Crystal, System, Theory, Result
pre-reaction complex of the gas-phase protolysis Ga(C2H5)F2 + HF → GaF3 + C2H6, singlet spin state, ωB97X-D3(BJ), interatomic distance R(Ga-C) for the bond cleaved during the reaction 1.94 Å; Ga-C Mayer bond order (bond broken by the reaction) 1.05; interatomic distance R(H-F) for the bond cleaved during the reaction 0.97 Å; H-F Mayer bond order (bond broken by the reaction) 0.83; Ga-F bond distance (bond that forms during the reaction) 2.22 Å; Ga–F Mayer BO (bond made in the reaction) 0.26
the product complex of the gas-phase ligand exchange Ga(C2H5)3 + Ga(CH3)3 → Ga(C2H5)2(CH3) + Ga(C2H5)(CH3)2, singlet, ωB97X-D3(BJ), "Ga-C distance, longer of the reaction's new bonds 2.18 Å; Mayer bond order of the longer Ga-C bond formed in the reaction 0.57"